Calculated properties

Q: What does HSE give for a gallium vacancy defect next to a substitutional calcium impurity at the gallium site (VGa–CaGa) in monoclinic Ga₂O₃ (on the Ga site with 4 O neighbours at a mean 1.84 Å and the Ga site with 4 O neighbours at a mean 1.84 Å, net spin 4 μB at charge +2 and 3 μB at charge +1, in a metastable form at charge +1) (remark: it has rearranged away from the named sites; one charge is never the lowest (negative U); the same atoms are lower as another defect; the spin is unsure)?
A: The configuration coordinate displacement ΔQ for the +2/+1 transition is 2.59 amu^½ Å and the maximum ionic displacement between the +2 and +1 charge states is 0.18 Å.

Task: estimate the r²SCAN result for an aluminum-on-nitrogen antisite (AlN) in wurtzite AlN (P6₃mc, no. 186) (net spin 1 μB at charge +3 and 0 μB at charge +2, in a metastable form at charge +2) (remark: one charge is never the lowest (negative U)).
Answer: configuration coordinate displacement ΔQ for the +3/+2 transition 1.75 amu^½ Å and maximum ionic displacement between the +3 and +2 charge states 0.17 Å